DFT results

[PBEsol] NH2/NH-terminated β-Si3N4(0001) (6.0 NH2 nm⁻², 6.0 NH nm⁻²), band of the Si-N stretch of NH2 bonded to Hf and Si (mixed with the motion of the slab's own bonds; one mode per cell) at the reacting site after the step N-H* + Hf(NMe2)4 → N-Hf(NMe2)3* + HNMe2, computational cell 1.5 nm² in area (remark: the product may have lower forms): mean bond length ⟨r⟩ of the stretching bonds = 1.766 Å
[rev-vdW-DF2] SiO2(101) (α-cristobalite, 4.9 single silanols/nm²), band of the Si-O stretch of O bonded to Hf and Si (one mode per cell) at the reacting site after the step O-H* + Hf(NEtMe)4 → O-Hf(NEtMe)3* + HNEtMe, computational cell 1.6 nm² in area (remark: the product may have lower forms): mean bond length ⟨r⟩ of the stretching bonds = 1.604 Å
[rev-vdW-DF2] hydroxylated monoclinic HfO2(-111), with 2.3 terminal OH and 2.3 bridging OH per nm², band of the O-H stretch of hydrogen-bonded OH bonded to two Hf (the lower in wavenumber of 2 such; one mode per cell) at the reacting site after the step O-H* + Hf(OMe)4 → O-Hf(OMe)3* + MeOH, 1.3 nm² cell (remark: the product may have lower forms): mean bond length ⟨r⟩ of the stretching bonds = 1.003 Å
[rev-vdW-DF2] otherwise hydrogen-covered silicon (110) face, band of the Si-H stretch of SiH bonded to three Si (2 modes per cell) at the reacting site before the step Cl* + H* → HCl(g) (at two bonded surface atoms (Ge-Cl and Ge-H)), computational cell 1.3 nm² in area: mean bond length ⟨r⟩ of the stretching bonds = 1.502 Å
[PBEsol] clean Si0.25Ge0.75(001)-2×1, band of the symmetric Ge-H stretch of GeH3 bonded to Si (one mode per cell) at the reacting site after the step GeH4(g) → GeH3* + H* (at the two atoms of one dimer (bare Si and bare Si)), computational cell 2.5 nm² in area (remark: the product may have lower forms): mean bond length ⟨r⟩ of the stretching bonds = 1.538 Å
[PBEsol] GaN(0001) covered by 3/4 ML NH2 + 1/4 ML NH3 at Ga atop sites, band of the Ga-N stretch of NH2 bonded to Ga (mixed with the torsion of NH2 bonded to Ga; motion of the slab's own bonds; 10 modes per cell), computational cell 1.0 nm² in area (remark: the slab has an unscreened polarization field): mean bond length ⟨r⟩ of the stretching bonds = 1.923 Å
[PBEsol] Ge(100)-2×1 saturated with one OH and one H per dimer (OH groups aligned on one side of the row), band of the symmetric N-C stretch of CH3 bonded to N (mixed with the rock of CH3 bonded to N; 3 modes per cell) at the reacting site after the step O-H* + Hf(NMe2)4 → O-Hf(NMe2)3* + HNMe2, computational cell 1.3 nm² in area (remark: the product may have lower forms): mean bond length ⟨r⟩ of the stretching bonds = 1.449 Å
[PBEsol] pristine Ru(0001) slab, band of the symmetric N-C stretch of CH3 bonded to N (mixed with the rock of CH3 bonded to N; one mode per cell) at the reacting site before the step NMe2* + H* → HNMe2 (earlier: HNMe2 dissociates at a bond to H), computational cell 1.0 nm² in area: mean bond length ⟨r⟩ of the stretching bonds = 1.457 Å
[rev-vdW-DF2] clean Si0.5Ge0.5(001)-2×1, band of the Si-Ge stretch of GeH3 bonded to Si (mixed with the motion of the slab's own bonds; one mode per cell) at the reacting site after the step GeH4(g) → GeH3* + H* (at the two atoms of one dimer (bare Si and bare Si)), 2.5 nm² cell (remark: the product may have lower forms): mean bond length ⟨r⟩ of the stretching bonds = 2.387 Å
[PBEsol] otherwise H-saturated 4H-SiC(11-20) surface, band of the Si-H stretch of SiH3 bonded to C (mixed with the Si-H stretch of SiH bonded to three C; the lower in wavenumber of 2 such; 2 modes per cell) at the reacting site after the step SiH4(g) → SiH3* + H* (at two bonded surface atoms (bare Si and bare C)), computational cell 1.1 nm² in area (remark: the product may have lower forms): mean bond length ⟨r⟩ of the stretching bonds = 1.506 Å
[PBEsol] hydroxylated α-Al2O3(0001), with 5.1 terminal OH and 5.1 bridging OH per nm², band of the Al-O stretch of OH bonded to Al (mixed with the motion of the slab's own bonds; 7 modes per cell), 1.4 nm² cell: mean bond length ⟨r⟩ of the stretching bonds = 1.711 Å
[PBEsol] AlN(10-10) slab with a single H adsorbed on every top-layer N and a single NH2 on every top-layer Al, band of the N-H stretch of weakly hydrogen-bonded NH bonded to Al and Si (one mode per cell) at the reacting site after the step N-H* + SiMe3(NMe2) → N-SiMe3* + HNMe2, computational cell 0.9 nm² in area (remark: the product may have lower forms): mean bond length ⟨r⟩ of the stretching bonds = 1.037 Å
[r2SCAN+rVV10] bixbyite In2O3(111) hydroxylated to 3.4 bridging OH groups per nm², band of the O-H stretch of OH bonded to two In (one mode per cell) at the reacting site before the step O-H* + HfCl4 → O-HfCl3* + HCl, computational cell 1.8 nm² in area: mean bond length ⟨r⟩ of the stretching bonds = 0.962 Å, k∥ (Cartesian, interatomic, along the bond) = 50.1 eV/Å²
[r2SCAN+rVV10] amorphous Si2N2O at surface coverages of 1.7 nm⁻² for NH2, 3.4 nm⁻² for OH and 3.4 nm⁻² for NH, band of the symmetric Si-N stretch of NH bonded to two Si (one mode per cell), computational cell 1.2 nm² in area (remark: one small patch, and a learned potential made the glass): mean bond length ⟨r⟩ of the stretching bonds = 1.712 Å, k∥ (Cartesian, interatomic, along the bond) = 20.2 eV/Å²
[rev-vdW-DF2] hydroxylated MgO(111), with 13.1 bridging OH per nm², band of the Mg-O stretch of OH bonded to three Mg (2 modes per cell) at the reacting site after the step O-H* + MoO2Cl2 → O-MoO2Cl* + HCl, computational cell 0.9 nm² in area (remark: the product may have lower forms): mean bond length ⟨r⟩ of the stretching bonds = 2.002 Å
[PBEsol] hydroxylated β-Ga2O3(010), with 5.8 terminal OH and 5.8 bridging OH per nm², band of the antisymmetric Ga-O stretch of OH bonded to two Ga (mixed with the skeletal bend at OH bonded to two Ga; Ga-O stretch of OH bonded to Ga; 8 modes per cell), 1.4 nm² cell: mean bond length ⟨r⟩ of the stretching bonds = 1.893 Å